Task: estimate the r2SCAN result for a periodically ordered alloy containing 1 La_Mo per 16 Mo lattice sites in Mo (space group Im-3m) (neutral Mo15La supercell, space group Pm-3m, uniaxial tension along [100], transverse stresses relaxed).
Answer: true tensile stress at 1% strain 3.52 GPa, true tensile stress at 2.5% strain 8.48 GPa, true tensile stress at 5% strain 15.7 GPa, true tensile stress at 7.5% strain 21.1 GPa, true tensile stress at 8.8% strain 22.9 GPa and true tensile stress at 10% strain 23.9 GPa

Task: estimate the RPBE result for Co (space group P6_3/mmc) (under uniaxial strain perpendicular to (11-20), in-plane lattice parameters fixed) (remark: past the first instability in PBEsol).
Answer: true tensile stress at 60% strain 27.3 GPa, true tensile stress at 63% strain 27.4 GPa, true tensile stress at 66% strain 27.4 GPa, true tensile stress at 67.5% strain 26.9 GPa and true tensile stress at 69% strain 24.5 GPa

Task: estimate the PBEsol result for WC (space group P-6m2) (isostructural with WC, tensile axis [2-1-10], superposed isotropic pressure held at 4 GPa, remaining stresses relaxed, stress and strain with respect to the hydrostatically compressed crystal).
Answer: true tensile stress at 1% strain 6.24 GPa, true tensile stress at 2.5% strain 14.9 GPa, true tensile stress at 5% strain 27.5 GPa, true tensile stress at 7.5% strain 38.2 GPa, true tensile stress at 10% strain 47.3 GPa and true tensile stress at 12.5% strain 54.4 GPa

Q: What does r2SCAN give for a periodically ordered alloy containing 1 Ag_Cu per 16 Cu lattice sites in Cu (space group Fm-3m) (neutral Cu15Ag cell of space group Im-3m, uniaxial tension along [110], other stress components relaxed)?
A: The true tensile stress at 8.8% strain is 4.54 GPa and the true tensile stress at 10% strain is 4.04 GPa.

Task: estimate the r2SCAN result for ZnSe (space group F-43m) (stretched along [111], otherwise unconstrained).
Answer: true tensile stress at 1% strain 1.02 GPa, true tensile stress at 2.5% strain 2.54 GPa, true tensile stress at 5% strain 4.98 GPa, true tensile stress at 7.5% strain 7.17 GPa, true tensile stress at 10% strain 9.01 GPa and true tensile stress at 12.5% strain 10.1 GPa

Q: What does r2SCAN give for CuI (space group F-43m) (in tension along [111], other stresses relaxed)?
A: The true tensile stress at 13.8% strain is 6.95 GPa, the true tensile stress at 14.4% strain is 6.93 GPa and the true tensile stress at 15% strain is 2.02 GPa.

Task: estimate the r2SCAN result for TiAl3 (space group I4/mmm) (D0₂₂-type, tensile strain along [001] with all other stress components relaxed).
Answer: true tensile stress at 15% strain 23.1 GPa, true tensile stress at 17.5% strain 24.9 GPa and true tensile stress at 20% strain 26.2 GPa

Task: estimate the PBEsol result for Al3Sc (space group Pm-3m) (L12 structure, in uniaxial strain normal to (100), lateral lattice held) (remark: past the first instability in r2SCAN).
Answer: true tensile stress at 33% strain 18.3 GPa and true tensile stress at 36% strain 18.0 GPa

Q: What does RPBE give for CoAl (space group Pm-3m) (in tension along [110], other stresses relaxed) (remark: past the first instability in r2SCAN)?
A: The true tensile stress at 27.5% strain is 32.4 GPa and the true tensile stress at 30% strain is 31.9 GPa.

Q: What does r2SCAN give for Ru (space group Fm-3m) (under a constant hydrostatic pressure of 4 GPa, in tension along [111], other stresses relaxed, stress and strain counted from the hydrostatic state) (remark: past the first instability in r2SCAN)?
A: The true tensile stress at 5% strain is 27.3 GPa, the true tensile stress at 7.5% strain is 37.4 GPa, the true tensile stress at 10% strain is 45.1 GPa, the true tensile stress at 12.5% strain is 50.4 GPa, the true tensile stress at 15% strain is 53.6 GPa and the true tensile stress at 17.5% strain is 55.1 GPa.

Task: estimate the RPBE result for GeTe (space group R3m) (polar rhombohedral structure, [2-1-10] uniaxial tension, remaining stresses fully relaxed).
Answer: true tensile stress at 1% strain 0.55 GPa and true tensile stress at 2.5% strain 1.37 GPa

Task: estimate the RPBE result for NbAl3 (space group I4/mmm) (D0₂₂-type, tensile strain along [111] with all other stress components relaxed) (remark: past the first instability in r2SCAN).
Answer: true tensile stress at 15% strain 19.6 GPa, true tensile stress at 17.5% strain 20.0 GPa, true tensile stress at 20% strain 20.1 GPa, true tensile stress at 22.5% strain 20.1 GPa, true tensile stress at 25% strain 20.1 GPa and true tensile stress at 27.5% strain 19.8 GPa